First-principles data

- P21/c ZrO₂ with 6.25% of the cations replaced by Ga, charge-balanced by O vacancies at 1.56% site concentration, +1% biaxial strain relative to the polar phase's (001) plane, lowest-energy orientation for this phase, one Zr₃₀Ga₂O₆₃ SQS cell: PBEsol (remark: not checked against measurements) mean static dielectric constant at fixed strain 20.0, static out-of-plane κ at fixed strain, long and twofold axes in the film plane 22.9, average high-frequency dielectric constant ε_∞ 5.21, smallest principal static relative permittivity, strain-clamped 16.9, intermediate principal static dielectric constant at constant strain 20.2, highest principal static k value at fixed strain 23.0
- formation of the BCl₂⁺/I⁻ ion pair in electron collisions with free BCl₂I molecules: PBE0-D3(BJ)//ωB97X-D3(BJ) (remark: not checked against measurements) reaction threshold energy from thermochemistry at 0 K 7.88 eV
- Mn substituting for Al at the (211) twin boundary in θ-CuAl2, 1.36 solute atoms per nm²: r2SCAN (remark: not checked against measurements; may include another fault beside the boundary) E_seg at the most stable site vs. the same site type in bulk CuAl₂ (negative if bound) -0.42 eV
- gaseous SiMe3(SMe), name: (methanethiolato)trimethylsilane: CCSD(T)//ωB97X-D3(BJ) (remark: not checked against measurements) IP_vert 8.74 eV, adiabatic ionization energy 8.44 eV
- gas-phase reaction Si(iPr)Cl3 → SiHCl3 + propene: CCSD(T)//PBE0-D3(BJ) (remark: not checked against measurements) ΔH(298 K) of reaction 132.2 kJ mol⁻¹
- amorphous 1:2:1 indium-gallium-zinc oxide, Ga atom (bonded to 5 O at 1.91 to 2.10 Å), pristine, quenched model 1: r2SCAN with semicore states (remark: such values missed their lab check; a learned potential made the glass) quadrupole interaction constant C_Q of the ⁷¹Ga nucleus 25.0 MHz
- a-HfO₂ (6.7 OH/nm²), C atom (bonded to 3 H and C) of intact adsorbed BuSH, surface coverage 0.84 nm⁻²: HSE06 ΔSCF on r2SCAN+rVV10 geometries (remark: its lab check passed, but had no case like this; one small patch, and a learned potential made the glass) C 1s core ionization energy (relative to the vacuum level of the surface with no adsorbate, calibrated using one experimental peak) 289.68 eV
- Si₄₀C₄₄H₆₀ model of a-SiC:H at 42 at% H, reaction Si-Si + HCl → Si-Cl + H-Si of one molecule with one Si-Si bond, one representative bond, r = 2.39 Å, attacked atom Si (neighbors H ×1, C ×2, Si ×1), leaving atom Si (neighbors C ×2, Si ×2, angles to the bond 95°/115°/130°): r2SCAN+rVV10 (remark: this method missed its lab check on reaction energies; the glass is a bond-switching model) Gibbs energy of reaction Δ_rG (25 °C, all partial pressures 1 bar) 0.87 eV, Gibbs energy of reaction Δ_rG (400 °C, all partial pressures 1 bar) 1.47 eV, Gibbs energy of reaction Δ_rG (900 °C, all partial pressures 1 bar) 2.26 eV
- adsorbed cyclo-CCHCH₂CH₂CHCH on the (0001) surface of cobalt: rev-vdW-DF2 q_Bader(ads) -0.56 e, adsorption-induced work function change at a coverage of one adsorbate per 0.85 nm² -1.01 eV, top harmonic vibrational frequency of the adsorbed species 3006 cm-1
- dissociation step *Ni(CO)₄ → *Ni(CO)₃ + *CO on the (110) facet of NiAl terminated by both Al and Ni: rev-vdW-DF2 (remark: this method puts whole depositions too far uphill) ΔE_rxn (species adsorbed separately) -1.61 eV
- hydroxylated ZrO₂(1̄11) in the monoclinic phase, with 4.5 bridging OH/nm², reaction O-H* + HfCp(OMe)3 → O-Hf(C5H5)(OMe)2* + MeOH (HfCp(OMe)3 = (cyclopentadienyl)trimethoxohafnium), supercell area of 1.33 nm²: rev-vdW-DF2//r2SCAN+rVV10 (remark: r2SCAN+rVV10 missed its lab check on barriers; a lower path may exist) transition-state energy referenced to the reactants at infinite separation -1.96 eV
- molybdenum interstitial in amorphous GeO₂, +1 charge state, average over supercells: r2SCAN (remark: a learned potential made the glass) Bader charge of Mo at the start of migration 2.59 e, net spin moment at the initial site of the migration path 1 μB, closest-atom distance from Mo at the starting site for migration 1.81 Å, initial-state strain energy of the glass matrix for migration 12.20 eV
- cubic Cu (Fm3̄m), cleavage along a (111) plane decorated with O interstitials, Γ_O = 4.52 nm⁻² (1 per 4 primitive 2D cells), cell charge q = 0, cleaved between atomic planes spaced by 2.06 Å: r2SCAN+rVV10 on r2SCAN geometries (remark: not checked against measurements) E_seg per O atom (bulk → relaxed cleavage surface, negative values weaken cohesion) -1.93 eV, relative change in relaxed W_sep vs. the pure crystal -37.6 %, relaxed work of separation W_sep (both surfaces combined) 2.32 J/m²
- dissociative ionization of gaseous Li(O₂CH) by electron impact yielding Li⁺ + O₂CH + 2 e⁻: CCSD(T)//ωB97X-D3(BJ) (remark: not checked against measurements) reaction threshold energy from thermochemistry at 0 K 10.84 eV
- single WS₂ sheet placed on a single polar sheet of CuInP₂Se₆, 2×2/1×1 stacking, polar layer strained to match, polarization pointing toward WS₂ on its Cu side: rev-vdW-DF2 with spin-orbit coupling (remark: not checked against measurements) CBM offset ΔE_CBM of WS₂ referenced to the polar layer 0.338 eV, WS₂ CBM referenced to the vacuum level on the polar-layer side -4.388 eV
- gas-phase dissociation N2H4⁺ → NH2⁺ + NH2, parent molecule: hydrazine: ωB97M-V//ωB97X-D3(BJ) (remark: not checked against measurements) fragmentation energy at 0 K 6.03 eV
- bare (111) surface of cubic bixbyite In₂O₃, Cl atom (in Cl3Hf; bonded to Hf; Cl-Hf 2.37 Å) of the adsorbed product of the step HfCl4 → HfCl3* + Cl*, surface coverage 0.56 nm⁻²: r2SCAN+rVV10 (remark: the product may have lower forms) perpendicular height above the outermost heavy atom of the adsorbate-free substrate 2.8 Å
- amorphous 2:3:1 indium-gallium-zinc oxide, Zn atom (bonded to 5 O; 2.59 Å from the defect) at interstitial H (charge +1; as a hydroxyl; nearest metals Ga at 2.6 Å, Zn at 2.6 Å, Ga at 2.6 Å, Ga at 2.9 Å and Ga at 3.3 Å): HSE06 on r2SCAN geometries (remark: such values missed their lab check; a learned potential made the glass) C_Q (e²qQ/h) of ⁶⁷Zn 8.6 MHz
- gaseous GeCl2(NHMe2), name: dichloro(dimethylamine)germanium: r2SCAN-D4//ωB97X-D3(BJ) (remark: not checked against measurements) IP_vert 8.77 eV, adiabatic ionization energy 8.20 eV, adiabatic electron affinity for forming the anion as weakly bound fragments 0.74 eV, vertical detachment energy (VDE) of the anion as a loosely bound fragment complex 2.84 eV
- Pca2₁ HfO₂ with 6.25% Ti on the cation sites, (111) film, 0% biaxial strain, Hf₃₀Ti₂O₆₄ SQS cell, homogeneous polarization switching via Pbcm with O crossing the cation planes: LDA (remark: not checked against measurements) ferroelectric switching barrier 153.3 meV per formula unit, total energy change on polarization reversal with the dopant configuration frozen 0.1 meV per formula unit, half of the polarisation reversal 2P_s along the c-axis 67.5 μC/cm²
- amorphous In-Ga oxide (In:Ga = 2:1), In atom (bonded to 5 O; 3.28 Å from the defect) at an O vacancy (charge +2; the missing O was bonded to 1 In and 2 Ga; nearest metals Ga at 2.1 Å, In at 2.4 Å, Ga at 2.6 Å, In at 3.3 Å and In at 3.3 Å): LAK on r2SCAN geometries (remark: such values missed their lab check, which had only other elements; a learned potential made the glass) ¹¹⁵In quadrupolar coupling constant C_Q 220 MHz
- Hacac adsorbed on Si-terminated IrSi(011) (axes b < a < c), Hacac: acetylacetone (enol): rev-vdW-DF2 adsorption-induced change in zero-point energy 0.04 eV, q_Bader(ads) -0.89 e, adsorption-induced work function change at a coverage of one adsorbate per 1.57 nm² -0.59 eV, top harmonic vibrational frequency of the adsorbed species 3059 cm-1
- two-atom system of uncharged Si and Tl in free space, lowest-energy electronic solution found, head-on encounter, energy as E_CM: scalar-relativistic r2SCAN (remark: not checked against measurements; lacks spin-orbit coupling, which matters here) closest-approach distance at 1 eV 1.932 Å, closest-approach distance at 3 eV 1.809 Å, closest-approach distance at 10 eV 1.595 Å, closest-approach distance at 30 eV 1.348 Å, closest-approach distance at 100 eV 1.068 Å
- Si, Sn substitutional complexed with a B substitutional (Sn_Si–B_Si), charge -1, atom: B with 3 Si at 2.06 Å and 1 Sn at 2.29 Å, part of the defect: PBEsol ΔSCF on r2SCAN geometries (remark: such values missed their lab check, which had only other elements; one k-point can split like atoms by about 0.3 eV) B 1s binding energy minus that of boron substituting for silicon in charge state -1 -0.10 eV
- tetragonal (P42/nmc) Hf0.25Zr0.75O2, stress-free, one quasi-random Zr24Hf8O64 cell: r2SCAN+rVV10 ρ 7.207 g/cm^3, effective polar-mode frequency 195 cm-1
- octafluorocyclobutane adsorbed on Ru(0001), with a full layer of H in fcc hollows, coverage 0.99 per nm², intact: vdW-DF2 (remark: not checked against measurements) binding energy to the surface (negative if bound) -0.33 eV
- bare (111)-oriented iridium surface, surface Ir atom (bonded to 9 Ir, and to Al of the adsorbate; level with the adsorbate-free surface's top heavy atom) beside intact adsorbed AlCl3, surface coverage 0.98 nm⁻²: PBEsol ΔSCF on r2SCAN+rVV10 geometries (remark: its lab check passed, but had no case like this) Ir 4f7/2 binding energy (referenced to the Fermi level, calibrated to one measured line) 60.33 eV, Ir 4f7/2 CLS relative to the substrate component -0.48 eV
- the gas-phase reaction PH2(OtBu) → PH2 + OtBu: r2SCAN-D4//PBE0-D3(BJ) (remark: not checked against measurements) bond dissociation enthalpy at 298 K 300.6 kJ mol⁻¹
- gas-phase reaction HfI4 + SiH(OSiH3)3 → HfHI3 + SiI(OSiH3)3, second reactant: a molecular model of a hydride; surface modeled: silica: PW6B95-D3(BJ)//ωB97X-D3(BJ) (remark: not checked against measurements; the saddle lies below the separated products; another of the model's groups binds in the highest saddle, which may lie too low) activation enthalpy at 298 K relative to the separated reactants on the singlet surface 39.3 kJ mol⁻¹
- a-SiO₂ (4.1 OH/nm²), inhibitor layer of acetic acid (bound by AcOH + OH* → C2H3O2* + H2O), supercell area of 1.45 nm²: optB88-vdW//r2SCAN+rVV10 (remark: r2SCAN+rVV10 missed its lab check on layers' densities and losses; one patch of a glass that a learned potential made; the slab has a lower form) saturation density of molecules, until sites are exhausted or further molecules bind over 0.5 eV more weakly than the first 3.4 molecules per nm²
- tetragonal CdHf₂ (I4/mmm), r2SCAN-relaxed structure: r2SCAN + Boltzmann transport with a constant mean free path (remark: not checked against measurements) [ρ(B) − ρ(0)]/ρ(0) (orbital, B ⊥ J, mean of three axes, Bλ = 100 T nm) 1.5 %, [ρ(B) − ρ(0)]/ρ(0) (orbital, B ⊥ J, mean of three axes, Bλ = 1000 T nm) 57 %, orbital Δρ_∥/ρ_0 averaged over three axes at Bℓ = 100 T·nm 0.78 %, orbital Δρ_∥/ρ_0 averaged over three axes at Bℓ = 1000 T·nm 15 %
- breakdown of Mo(CH₂CHCH₂)(CO) already adsorbed on molybdenum (321) into Mo(CO)* and CH₂CHCH₂*: RPBE//rev-vdW-DF2 activation barrier relative to the adsorbed reactant 0.75 eV